| Formula | Symmetry | Case | Theory | Remark | Result |
|---|---|---|---|---|---|
| strontium scandium tantalum oxide (Sr2ScTaO6) | C2/c | - | PBE | doubtful: it includes the strain energy of another functional's geometry | ΔHf -3.20 eV/atom |
| magnesium zinc selenide (Mg6ZnSe7) | R-3m | - | PBEsol | - | direction-averaged hole mass mh (harmonic mean) 0.646 m_e |
| AlIn2P2As | I-4m2 | - | PET-OMAD-S (machine-learned potential) | - | ΔHf -0.30 eV/atom |
| B4NPAs2 | R3m | - | r2SCAN | - | calculated bandgap energy 0.00 eV |
| ordered Ga0.5Al0.5N | Ima2 | - | PBEsol | - | calculated density 4.742 g/cc; average nearest-neighbour interatomic distance 1.905 Å; unit cell dimension a 6.273 Å; b-axis length 6.272 Å; unit cell dimension c 8.881 Å |
| WS3 | P-421m | - | LDA | - | energy difference ΔE with respect to the P4/nmm phase -90.49 meV atom⁻¹ |
| elemental silver | Im-3m | - | GFN1-xTB (tight binding) | - | energy difference ΔE with respect to the P63/mmc phase 38.29 meV atom⁻¹ |
| CaSe2 | I4/mmm | +1% uniaxial strain along [001] | PBE+D3(BJ) | - | E(ε) − E(0) 0.289 meV atom⁻¹; uniaxial stress (+ tensile, − compressive) 0.410 GPa |
| LaYH6O6 | P-6 | - | PBEsol | - | ΔHf -2.03 eV/atom |
| Ti-Mo-Ir-Co compound TiMoIr3Co3 | P-4m2 | - | PBE | - | volume per atom 13.2 A^3/atom |
| SnSiO3 | Amm2 | - | LDA | - | electron effective mass m* 0.46 m_e |
| vanadium iron tin germanide (VFe5Sn2Ge2) | Cm | - | MACE-MPA-0 (machine-learned potential) | - | volume per atom 15.0 A^3/atom |